With the study of doping limits (r2SCAN+rVV10, against HSE06's band edges), we obtain for Li₂Se₂SiTe (Cmc2₁) an E_pin(p-type) − E_VBM of 0.62 eV, an upper limit of the Fermi level under n-type doping, measured down from the CBM of 0.70 eV and a lesser of the p-type doping limit above E_V and the n-type doping limit below E_C of 0.62 eV.
With the study of doping limits (r2SCAN, against HSE06's band edges), we obtain for La2Mo3O12 (C2/c) an E_pin(p-type) − E_VBM of 2.53 eV.
With the study of doping limits (r2SCAN+rVV10, against HSE06's band edges), we obtain for Ba₃GaSb₃ (barium gallium antimonide) (Cmce) an E_pin(p-type) − E_VBM of -0.15 eV and an upper limit of the Fermi level under n-type doping, measured down from the CBM of -0.27 eV.
With the study of doping limits (r2SCAN, against HSE06's band edges), we obtain for GaPSZn (R3m) an E_pin(p-type) − E_VBM of 0.11 eV and an upper limit of the Fermi level under n-type doping, measured down from the CBM of 0.71 eV.
Calculations on Zn₂Ga₂S₅ (zinc gallium sulfide) (P1) with the study of doping limits (r2SCAN, against HSE06's band edges) yield an E_pin(p-type) − E_VBM of 0.98 eV, an upper limit of the Fermi level under n-type doping, measured down from the CBM of 1.15 eV and a lesser of the p-type doping limit above E_V and the n-type doping limit below E_C of 0.98 eV.
Calculations on MgZn₇O₈ (magnesium zinc oxide) (P3m1) with the study of doping limits (r2SCAN, against HSE06's band edges) yield an E_pin(p-type) − E_VBM of 0.18 eV and an upper limit of the Fermi level under n-type doping, measured down from the CBM of -1.60 eV.
Calculations on I₄NbO₂Ta (Pmn2₁) with the study of doping limits (r2SCAN+rVV10, against HSE06's band edges) yield an E_pin(p-type) − E_VBM of 0.05 eV and an upper limit of the Fermi level under n-type doping, measured down from the CBM of -1.08 eV.
Calculations on InGaO₃ (indium gallium oxide) (R3̄) with the study of doping limits (r2SCAN, against HSE06's band edges) yield an E_pin(p-type) − E_VBM of 1.36 eV and an upper limit of the Fermi level under n-type doping, measured down from the CBM of -1.11 eV.